{"formula": "Sc6GeSe2S3", "sg": "C2/m", "case": "hafnium substituting for scandium (HfSc) (site 2 of 2), 1/18 substitution", "xc": "hybrid DFT (HSE06)", "density of states within about 0.4 eV of the Fermi energy [states/eV per atom]": 0.347}
{"formula": "intermetallic PtAuAg2", "sg": "Pmm2", "case": "nickel substituting for silver (NiAg) (next to 6 Ag, 4 Au and 2 Pt), 1/16 substitution", "xc": "DFT (r2SCAN)", "density of states within about 0.4 eV of the Fermi energy [states/eV per atom]": 0.451}
{"formula": "Ba2SH2", "sg": "P-3m1", "case": "arsenic substituting for sulfur (AsS), 1/6 substitution", "xc": "hybrid DFT (HSE06)", "average distance from the dopant site to its 6 nearest neighbors [Å]": 3.285, "relative change in volume per atom [%]": 1.440}
{"formula": "intermetallic TaVCu", "sg": "Cmmm", "xc": "DFT (LDA)", "density of states within about 0.4 eV of the Fermi energy [states/eV per atom]": 0.873}
{"formula": "intermetallic Ru2RhAl3", "sg": "P4/mmm", "case": "(110) face, 4.2 Å thick film", "xc": "HISS+SOC", "theoretical band gap Eg [eV]": 0.0}
{"formula": "YbMnSb2", "sg": "P4/nmm", "case": "neutral Mn vacancy, 32-atom cell, from the pure elements", "xc": "MACE-MPA-0 (machine-learned potential)", "E_form [eV]": -0.3}
{"formula": "Sc3VO6 (scandium vanadium oxide)", "sg": "R-3", "xc": "hybrid DFT (HSE06)", "theoretical energy gap between occupied and unoccupied states [eV]": 2.929, "maximum site-projected spin moment [μB]": 1.836}
{"formula": "Zr2TaTe6 (zirconium tantalum telluride)", "sg": "C2/m", "xc": "rev-vdW-DF2", "heat of formation [eV per atom]": -0.7}
{"formula": "intermetallic ScMnRh2", "sg": "P4/mmm", "xc": "DFT (LDA)", "density of states within about 0.4 eV of the Fermi energy [states/eV per atom]": 0.544, "spin polarization ratio near the Fermi energy [%]": 42.77, "maximum site-projected spin moment [μB]": 3.712}
{"formula": "La8RhGe5 (lanthanum rhodium germanide)", "sg": "I-4", "case": "neutral interstitial nitrogen (N_i), periodic cell with 28 atoms", "xc": "DFT (r2SCAN)", "maximum displacement of a host atom from its unrelaxed position [Å]": 1.198}
{"formula": "intermetallic Ti4CuGa5", "sg": "P4/m", "case": "(110) face, 17.5 Å thick film", "xc": "hybrid DFT (HSE06)", "theoretical band gap Eg [eV]": 0.0}
{"formula": "VCrMnGe (vanadium chromium manganese germanide)", "sg": "F-43m", "case": "(110) face, 4.1 Å thick film", "xc": "DFT (r2SCAN)", "remark": "doubtful", "density of states within about 0.2 eV of the Fermi energy [states/eV per atom]": 0.497, "spin polarization ratio near the Fermi energy [%]": -12.57, "maximum site-projected spin moment [μB]": 3.310}
{"formula": "intermetallic Ce2Ni2Sn", "sg": "Immm", "case": "(010) face, 5.8 Å thick film", "xc": "DFT (r2SCAN)", "density of states within about 0.2 eV of the Fermi energy [states/eV per atom]": 1.171, "spin polarization ratio near the Fermi energy [%]": 44.98, "maximum site-projected spin moment [μB]": 0.839}
{"formula": "RbLi2F3 (rubidium lithium fluoride)", "sg": "Immm", "case": "(100) face, 9.6 Å thick film", "xc": "mBEEF", "remark": "doubtful: it includes the strain energy of another functional's geometry", "surface energy per unit area [J m-2]": 0.5}
{"formula": "CaAl2O4 (monocalcium aluminate)", "sg": "P2_1/m", "case": "hydrogen substituting for oxygen (HO) (site 3 of 4), 1/16 substitution", "xc": "DFT (LDA)", "total spin magnetic moment of the cell [μB]": 1, "maximum site-projected spin moment [μB]": 0.182}
{"formula": "AgInSe2 (silver indium selenide)", "case": "(11-20) film, thickness t ≈ 9 Å (ordered-cell indices), S substitution at the outermost Se sites", "xc": "BEEF-vdW", "conduction band minimum below the vacuum level [eV]": 5.1}
{"formula": "RhGeTe", "sg": "Pbca", "case": "Bi substituting for Te, 1 in 8", "xc": "hybrid DFT (HSE06)", "remark": "doubtful: it includes the strain energy of another functional's geometry", "ΔE_sub [eV]": 1.2}
{"formula": "intermetallic Sc4AgCu", "sg": "P4/mmm", "case": "platinum substituting for copper (PtCu), 1/4 substitution", "xc": "hybrid DFT (HSE06)", "density of states within about 0.4 eV of the Fermi energy [states/eV per atom]": 0.714, "spin polarization ratio near the Fermi energy [%]": 4.93, "total spin magnetic moment of the cell [μB]": 9.819, "maximum site-projected spin moment [μB]": 0.456}
{"formula": "intermetallic Mg2Zr2Ti", "sg": "I4/mmm", "xc": "DFT (r2SCAN)", "mean atomic volume [Å3/atom]": 22}
{"formula": "intermetallic LaScAgGa", "sg": "F-43m", "xc": "DFT (r2SCAN)", "a-axis lattice constant [Å]": 7.242}
{"formula": "intermetallic YAuIn", "sg": "P31m", "case": "neutral antisite indium on the yttrium sublattice (InY), periodic cell with 27 atoms", "xc": "DFT (r2SCAN)", "average outward breathing displacement of the defect's nearest neighbours [Å]": 0.003, "maximum displacement of a host atom from its unrelaxed position [Å]": 0.081}
{"formula": "AgSb3", "sg": "R-3m", "case": "neutral Ag vacancy, 52-atom cell", "xc": "hybrid DFT (HSE06)", "density of states within about 0.4 eV of the Fermi energy [states/eV per atom]": 0.435}
{"formula": "intermetallic Ta3Al2", "sg": "P4/mbm", "case": "(100) face, 17.3 Å thick film", "xc": "DFT (r2SCAN)", "surface energy per unit area [J m-2]": 2.9}
{"formula": "intermetallic Y5PdAl4", "sg": "P4/mmm", "xc": "DFT (r2SCAN)", "density of states within about 0.4 eV of the Fermi energy [states/eV per atom]": 0.447}